DFT results

At the DFT-HSE06 level, neutral antisite La on the Zn sublattice (La_Zn) in GaZn2La3 in Cmmm, No. 65 (24-atom simulation cell, with respect to the elemental phases) (remark: doubtful: it includes the strain energy of another functional's geometry) shows a formation energy of 1.3 eV.

According to DFT-HSE06, the (010) facet of laurionite-type HPbOI (film thickness 4.2 Å) has a calculated min. direct gap of 3.401 eV.

At the MACE-MPA-0 (machine-learned potential) level, Mo2WGe4Si2 in Fmm2, No. 42 (remark: without LO-TO splitting) shows an ω_max(Γ) of 359 cm⁻¹.

At the HISS level, the (100) facet of Sn2Ti2Sc2O in I4/mmm, No. 139 (film thickness 8.2 Å) shows a calculated bandgap of 0.0 eV.

According to DFT (LDA), La2CuSi in R3m has a density of states within about 0.2 eV of the Fermi energy of 0.824 states/eV per atom and a Fermi-surface average of v_F of 3.100 10⁵ m/s.

According to DFT-r2SCAN, Ti5MoZn4 in P4/mmm has a density of states within about 0.2 eV of the Fermi energy of 0.664 states/eV per atom.

According to DFT-r2SCAN, Ru3PtGeSi3 in P4mm has a formation energy from the elements of -0.4 eV per atom.

At the revTPSS level, a substitutional La impurity at the Zr site (La_Zr) (4-fold site) in Zr3GeO8 in I-42m, No. 121 (substituted fraction x = 1/6) shows a total spin magnetic moment of the cell of 1 Bohr magnetons and a maximum local spin moment of 0.109 Bohr magnetons.

At the vdW-DF-cx level, a substitutional In impurity at the Zn site (In_Zn) in zinc nitride in Ia-3, No. 206 (substituted fraction x = 1/24) shows a calculated HOMO-LUMO gap of 0.000 eV.

At the HISS level, MnLi2TeO6 in C2, No. 5 shows a maximum local spin moment of 2.774 Bohr magnetons.

According to MACE-MPA-0 (machine-learned potential), the (100) surface of YNi2B2C in I4/mmm (5.3 Å film) has an E_surf of 2.0 J m-2.

At the SevenNet-0 (machine-learned potential) level, a substitutional Ni impurity at the Ru site (Ni_Ru) in Ru2Sc3Mg in P4/mmm, No. 123 (substituted fraction x = 1/8) shows a substitution energy E_sub of 0.0 eV.

At the MS-PBEl level, a substitutional Sc impurity at the Nb site (Sc_Nb) in VNbGe2Sb2 in P4mm, No. 99 (substituted fraction x = 1/4) shows a density of states within about 0.4 eV of the Fermi energy of 0.344 states/eV per atom.

At the PBEsol+SOC level, the (110) facet of PdPtFe2 in P4/mmm, No. 123 (film thickness 3.8 Å) (remark: doubtful) shows a density of states within about 0.2 eV of the Fermi energy of 1.079 states/eV per atom.

According to mBEEF, neutral antisite Au on the Ag sublattice (Au_Ag) in SnAg2Au in P4/mmm, No. 123 (32-atom supercell) has a density of states within about 0.4 eV of the Fermi energy of 0.296 states/eV per atom.

According to DFT-PBEsol, Pu2SOF2 in P-4m2 has a mass per unit volume of 9.374 g/cc, a mean NN distance of 2.535 Å, a mean separation ⟨d⟩ between oxygen and its 4 closest neighbors of 2.510 Å and a mean separation ⟨d⟩ between sulfur and its 4 closest neighbors of 2.510 Å.